First-principles data

orthorhombic CaTi2O4 (No. 63) | r²SCAN+SOC | density of states within about 0.4 eV of the Fermi energy: 0.419 states/eV per atom
hexagonal Y4SnC2Bi (No. 187), neutral Y-site vacancy (site 1 of 2), 32-atom supercell | PBEsol | density of states within about 0.4 eV of the Fermi energy: 0.467 states/eV per atom
trigonal ScHf3Al8 (No. 156), neutral Al-site vacancy (site 2 of 4), 36-atom supercell | HSE06 | density of states within about 0.4 eV of the Fermi energy: 0.416 states/eV per atom
orthorhombic Cu2CdSnSe2Te2 (No. 42), Cl atom occupying a Te lattice site, site fraction 1/8 | rev-vdW-DF2 | density of states within about 0.4 eV of the Fermi energy: 0.327 states/eV per atom
CaRu2BSi2 (P4/mmm) | BEEF-vdW | density of states within about 0.4 eV of the Fermi energy: 0.340 states/eV per atom
trigonal K3ZrTa2O9 (No. 164), neutral Ta-site vacancy, 30-atom supercell | mBEEF | density of states within about 0.4 eV of the Fermi energy: 0.360 states/eV per atom
monoclinic Sc4BiSe2 (No. 11), Sb atom occupying a Bi lattice site, site fraction 1/4 | r2SCAN | density of states within about 0.4 eV of the Fermi energy: 0.617 states/eV per atom
orthorhombic YNiO3 (No. 62) | r²SCAN+rVV10 | density of states within about 0.4 eV of the Fermi energy: 0.122 states/eV per atom | spin polarization ratio near the Fermi energy: 98.72 % | max. atomic spin moment ms: 0.961 Bohr magnetons; vs measured: YNiO3 (phase not stated): ordered moment 1.4 μB (for Ni, Ni2+ site, expanded octahedra, neutron diffraction)
InBi (F-43m) | HSE06 | density of states within about 0.4 eV of the Fermi energy: 0.065 states/eV per atom
hexagonal AuCu3 (No. 194) | PBEsol | density of states within about 0.4 eV of the Fermi energy: 0.326 states/eV per atom
WCrFeAl (F-43m), neutral Al-on-W antisite, 32-atom cell | LDA | density of states within about 0.4 eV of the Fermi energy: 0.982 states/eV per atom | spin polarization ratio near the Fermi energy: -41.32 % | cell spin magnetic moment: 10.69 Bohr magnetons | max. atomic spin moment ms: 1.316 Bohr magnetons
tetragonal Ti4MoNi (No. 123) | PBEsol | density of states within about 0.4 eV of the Fermi energy: 1.350 states/eV per atom